First-principles data

[HSE06, on the structure from r²SCAN+U+rVV10] AlCuF5 [C2/c, no. 15]: high-frequency dielectric constant ε∞ = 2.13
[Ziman's formula (on r²SCAN's electron-phonon coupling, with PBEsol's spin-orbit correction)] NbTa3Tc4 [Im-3m, no. 229], spin-orbit: if heavy: phonon-limited TCR at 300 K (r2SCAN, including any SOC correction) = 0.380 % per K